An indium-for-silicon substitution in GeSi₃ [P4̄m2, No. 115] (ordered alloy, Wyckoff position 2g with 2 Si and 2 Ge neighbors at an average distance of 2.38 Å) was studied in r2SCAN meta-GGA, where its distance from the In atom to its nearest neighbour, Si (charge -1) equals 2.51 Å and its displacement of the In atom from the lattice site (charge -1) equals 0.02 Å.